DFT (r2SCAN) run on brownmillerite-type Sr2MnGaO5 finished: E_f = -2.62 eV atom⁻¹
r2SCANh run on CuBSeS in Cc finished: net magnetic moment μ = 0.00 Bohr magnetons per atom
r2SCAN+U run on CuZnMoO5 in C2/m finished: frequency of the highest optical mode at q = 0 neglecting LO–TO splitting = 945 1/cm, strongest IR peak intensity normalized to the sum of all IR intensities = 20 %, integrated molar absorption coefficient of the strongest IR line = 1000 km/mol per formula unit, summed intensity of all IR-active modes per unit volume = 46.14 km/mol per Å³
r2SCAN0 run on Sr12Al14O33 in I-4 finished: net magnetic moment μ = 0.00 Bohr magnetons per atom
r2SCAN+rVV10 run on InGaSe3 in P61 finished: V/N = 26.5 Å^3/atom
Boltzmann equation in r2SCAN run on Hf2TiO6 in Pbcn, temperature: 300, grain: 20 finished: average lattice thermal conductivity at 300 K from the Boltzmann transport equation with r2SCAN = 3.85 W/mK, r2SCAN BTE phonon thermal conductivity κ_ph in the direction of poorest heat conduction at 300 K = 2.63 W/mK, highest-to-lowest directional ratio of lattice thermal conductivity κ_l at 300 K obtained by solving the BTE with r2SCAN force constants = 1.71, mean relative phonon linewidth at 300 K (BTE, r2SCAN) = 2.15 %, wave-like tunneling fraction of the lattice thermal conductivity at 300 K from the Boltzmann transport equation with r2SCAN = 15.79 %, mean phonon thermal conductivity κ_ph at 300 K and 20 nm grain size calculated with the r2SCAN functional = 2.18 W/mK
DFT (r2SCAN) run on (10-12)-oriented Nb2Ni3Ga surface in P63/mmc finished: surface energy γ = 2.39 J/m²
DFT (r2SCAN) run on Ta3Ru4Cu in Pmmm finished: ρ = 13.98 g/cm3, energy above the convex hull of competing phases = 7 meV per atom, cohesive energy per atom = 6.97 eV atom⁻¹, electronic DOS g(E_F) = 0.27 per eV per atom
r2SCAN+rVV10 run on BaGa2I6 in R3 finished: G = 4 GPa, Young's modulus = 11 GPa
PBEsol, for the best-conducting or the mean polarisation run on Ca5GeSi2 in I4/mcm, wavelength: 555, thickness: 200 (remark: above a zero of ε1 at 0.31 eV that is too damped to count) finished: E_pl of the lowest plasmon mode (best-conducting or average polarization) = 12.08 eV
DFT (r2SCAN) run on Mn5Si3-type Zr5Si3 in P63/mcm finished: calculated E_g = 0.00 eV [observed: band gap = 0 eV (a metal, no gap)]
DFT (r2SCAN) run on YCu4In in F-43m finished: G = 57 GPa, Young's modulus = 147 GPa